Calculated properties

With r2SCAN, we obtain for GaAl14Ge (space group Amm2) a ħω_p (intraband, unscreened) of 9.32 eV, an unscreened plasma energy (minimum over polarisation directions) of 9.08 eV, a lowest plasmon energy ħω_pl of 15.91 eV, a plasmonic quality factor −ε1/ε2 at 633 nm of 2.7, a fraction of incident sunlight absorbed by an opaque specimen of 8 % and a visible light transmission (VLT) through a 10 nm film of 7 %. With r2SCAN, we obtain for InPd4Sc5 (space group P4/mmm, tetragonal) a ħω_p (intraband, unscreened) of 5.35 eV, an unscreened plasma energy (minimum over polarisation directions) of 4.68 eV, a lowest plasmon energy ħω_pl of 11.17 eV, a plasmonic quality factor −ε1/ε2 at 633 nm of 0.43, a fraction of incident sunlight absorbed by an opaque specimen of 42 % and a visible light transmission (VLT) through a 10 nm film of 48 %. With r2SCAN, we obtain for AuCuGa2Hf2 (space group P3m1, trigonal) a ħω_p (intraband, unscreened) of 2.59 eV, an unscreened plasma energy (minimum over polarisation directions) of 2.00 eV, a lowest plasmon energy ħω_pl of 13.88 eV, a fraction of incident sunlight absorbed by an opaque specimen of 48 %, a visible light transmission (VLT) through a 10 nm film of 22 % and a width of the hyperbolic region of 0.00 eV. With r2SCAN, we obtain for CMn6NZn2 (space group P4/mmm, tetragonal) a ħω_p (intraband, unscreened) of 3.14 eV, an unscreened plasma energy (minimum over polarisation directions) of 2.65 eV, a lowest plasmon energy ħω_pl of 15.07 eV, a fraction of incident sunlight absorbed by an opaque specimen of 51 %, a visible light transmission (VLT) through a 10 nm film of 26 % and a width of the hyperbolic region of 0.00 eV. With r2SCAN, we obtain for Pt4SnSr2Zn3 (space group P-4m2, tetragonal) a ħω_p (intraband, unscreened) of 4.41 eV, an unscreened plasma energy (minimum over polarisation directions) of 3.24 eV, a lowest plasmon energy ħω_pl of 11.45 eV, a plasmonic quality factor −ε1/ε2 at 633 nm of 0.59, a fraction of incident sunlight absorbed by an opaque specimen of 34 % and a visible light transmission (VLT) through a 10 nm film of 32 %. With r2SCAN, we obtain for BaIn4Pt (space group Cmcm, orthorhombic) a ħω_p (intraband, unscreened) of 4.47 eV, an unscreened plasma energy (minimum over polarisation directions) of 3.40 eV, a lowest plasmon energy ħω_pl of 11.11 eV, a plasmonic quality factor −ε1/ε2 at 633 nm of 0.79, a fraction of incident sunlight absorbed by an opaque specimen of 31 % and a visible light transmission (VLT) through a 10 nm film of 27 %. Calculations on AuNiPt (space group I4mm, tetragonal) with r2SCAN yield a ħω_p (intraband, unscreened) of 4.29 eV, an unscreened plasma energy (minimum over polarisation directions) of 3.54 eV, a plasmonic quality factor −ε1/ε2 at 633 nm of 0.58, a fraction of incident sunlight absorbed by an opaque specimen of 29 %, a visible light transmission (VLT) through a 10 nm film of 20 % and a width of the hyperbolic region of 0.00 eV. With r2SCAN+rVV10, we obtain for GaGe3Se4Y8 (space group R-3m, rhombohedral) a ħω_p (intraband, unscreened) of 2.04 eV, an unscreened plasma energy (minimum over polarisation directions) of 1.48 eV, a lowest plasmon energy ħω_pl of 15.64 eV, a fraction of incident sunlight absorbed by an opaque specimen of 59 %, a visible light transmission (VLT) through a 10 nm film of 45 % and a width of the hyperbolic region of 0.00 eV. With r2SCAN, we obtain for cubic Laves phase HfZn2 a ħω_p (intraband, unscreened) of 4.32 eV, a lowest plasmon energy ħω_pl of 14.66 eV, a plasmonic quality factor −ε1/ε2 at 633 nm of 0.33, a fraction of incident sunlight absorbed by an opaque specimen of 40 %, a visible light transmission (VLT) through a 10 nm film of 30 % and an average imaginary part of the interband relative permittivity (800–2500 nm) of 43. Calculations on BaLaPd2Sb2 (space group P-3m1) with r2SCAN+rVV10 yield a ħω_p (intraband, unscreened) of 3.25 eV, an unscreened plasma energy (minimum over polarisation directions) of 0.49 eV, a lowest plasmon energy ħω_pl of 11.69 eV, a fraction of incident sunlight absorbed by an opaque specimen of 55 %, a visible light transmission (VLT) through a 10 nm film of 45 % and a width of the hyperbolic region of 0.13 eV. Calculations on B4Co4HfZr (space group P4/mmm, tetragonal) with r2SCAN yield a ħω_p (intraband, unscreened) of 5.74 eV, an unscreened plasma energy (minimum over polarisation directions) of 4.69 eV, a lowest plasmon energy ħω_pl of 19.94 eV, a plasmonic quality factor −ε1/ε2 at 633 nm of 0.01, a fraction of incident sunlight absorbed by an opaque specimen of 40 % and a visible light transmission (VLT) through a 10 nm film of 22 %. Calculations on AgPd2PtSc4 (space group R-3m, rhombohedral) with r2SCAN yield a ħω_p (intraband, unscreened) of 4.79 eV, a lowest plasmon energy ħω_pl of 11.66 eV, a plasmonic quality factor −ε1/ε2 at 633 nm of 0.89, a fraction of incident sunlight absorbed by an opaque specimen of 38 %, a visible light transmission (VLT) through a 10 nm film of 60 % and a width of the hyperbolic region of 0.00 eV. Calculations on GaRu2Y3 (space group P4/mmm, tetragonal) with r2SCAN yield a ħω_p (intraband, unscreened) of 5.29 eV, an unscreened plasma energy (minimum over polarisation directions) of 4.34 eV, a lowest plasmon energy ħω_pl of 12.78 eV, a plasmonic quality factor −ε1/ε2 at 633 nm of 0.16, a fraction of incident sunlight absorbed by an opaque specimen of 44 % and a visible light transmission (VLT) through a 10 nm film of 33 %. Calculations on Ir3YZn2 (space group P6/mmm, hexagonal) with r2SCAN yield a ħω_p (intraband, unscreened) of 4.60 eV, an unscreened plasma energy (minimum over polarisation directions) of 3.77 eV, a lowest plasmon energy ħω_pl of 14.14 eV, a plasmonic quality factor −ε1/ε2 at 633 nm of 0.62, a fraction of incident sunlight absorbed by an opaque specimen of 34 % and a visible light transmission (VLT) through a 10 nm film of 25 %. With r2SCAN, we obtain for Pd3Bi2Sb2 (space group C2/m) a ħω_p (intraband, unscreened) of 4.92 eV, an unscreened plasma energy (minimum over polarisation directions) of 4.43 eV, a lowest plasmon energy ħω_pl of 15.08 eV, a plasmonic quality factor −ε1/ε2 at 633 nm of 0.58, a fraction of incident sunlight absorbed by an opaque specimen of 32 % and a visible light transmission (VLT) through a 10 nm film of 22 %. Calculations on AgBa2Pt (space group P21/m, monoclinic) with r2SCAN yield a ħω_p (intraband, unscreened) of 3.34 eV, an unscreened plasma energy (minimum over polarisation directions) of 3.02 eV, a lowest plasmon energy ħω_pl of 5.95 eV, a plasmonic quality factor −ε1/ε2 at 633 nm of 0.01, a fraction of incident sunlight absorbed by an opaque specimen of 55 % and a visible light transmission (VLT) through a 10 nm film of 43 %. With r2SCAN, we obtain for AgScZn11 (space group C2/m, monoclinic) a ħω_p (intraband, unscreened) of 5.67 eV, an unscreened plasma energy (minimum over polarisation directions) of 5.13 eV, a lowest plasmon energy ħω_pl of 12.16 eV, a plasmonic quality factor −ε1/ε2 at 633 nm of 0.16, a fraction of incident sunlight absorbed by an opaque specimen of 32 % and a visible light transmission (VLT) through a 10 nm film of 16 %. Calculations on G-phase Al16Ni7Ti6 with r2SCAN yield a ħω_p (intraband, unscreened) of 2.47 eV, a lowest plasmon energy ħω_pl of 17.54 eV, a fraction of incident sunlight absorbed by an opaque specimen of 44 %, a visible light transmission (VLT) through a 10 nm film of 20 % and an average imaginary part of the interband relative permittivity (800–2500 nm) of 34. Calculations on As2AuBa4Bi2 (space group C2/m, monoclinic) with r2SCAN+rVV10 yield a ħω_p (intraband, unscreened) of 1.73 eV, an unscreened plasma energy (minimum over polarisation directions) of 0.25 eV, a lowest plasmon energy ħω_pl of 0.74 eV, an interband absorption edge of 0.73 eV, a width of the transparent region above the plasmon frequency of 0.00 eV and a fraction of incident sunlight absorbed by an opaque specimen of 61 %. With r2SCAN, we obtain for BiGaMg2 (space group P4/mmm, tetragonal) a ħω_p (intraband, unscreened) of 7.57 eV, an unscreened plasma energy (minimum over polarisation directions) of 7.51 eV, a lowest plasmon energy ħω_pl of 12.99 eV, a plasmonic quality factor −ε1/ε2 at 633 nm of 0.61, a fraction of incident sunlight absorbed by an opaque specimen of 24 % and a visible light transmission (VLT) through a 10 nm film of 19 %. With r2SCAN, we obtain for BaSn6Sr (space group R-3m, rhombohedral) a ħω_p (intraband, unscreened) of 3.53 eV, an unscreened plasma energy (minimum over polarisation directions) of 2.88 eV, a lowest plasmon energy ħω_pl of 11.90 eV, a plasmonic quality factor −ε1/ε2 at 633 nm of 0.37, a fraction of incident sunlight absorbed by an opaque specimen of 32 % and a visible light transmission (VLT) through a 10 nm film of 19 %. With r2SCAN, we obtain for CuRu3Sc4 (space group P4/mmm, tetragonal) a ħω_p (intraband, unscreened) of 4.73 eV, an unscreened plasma energy (minimum over polarisation directions) of 4.54 eV, a lowest plasmon energy ħω_pl of 11.44 eV, a plasmonic quality factor −ε1/ε2 at 633 nm of 0.10, a fraction of incident sunlight absorbed by an opaque specimen of 41 % and a visible light transmission (VLT) through a 10 nm film of 32 %. Calculations on Ga7In3Zn2 (space group P2/m, monoclinic) with r2SCAN yield a ħω_p (intraband, unscreened) of 7.41 eV, an unscreened plasma energy (minimum over polarisation directions) of 6.47 eV, a lowest plasmon energy ħω_pl of 12.66 eV, a plasmonic quality factor −ε1/ε2 at 633 nm of 1.4, a fraction of incident sunlight absorbed by an opaque specimen of 15 % and a visible light transmission (VLT) through a 10 nm film of 12 %. With r2SCAN, we obtain for In3NiSi2Y3 (space group P-62m, hexagonal) a ħω_p (intraband, unscreened) of 3.27 eV, an unscreened plasma energy (minimum over polarisation directions) of 2.87 eV, a lowest plasmon energy ħω_pl of 13.82 eV, a fraction of incident sunlight absorbed by an opaque specimen of 48 %, a visible light transmission (VLT) through a 10 nm film of 20 % and a width of the hyperbolic region of 0.00 eV.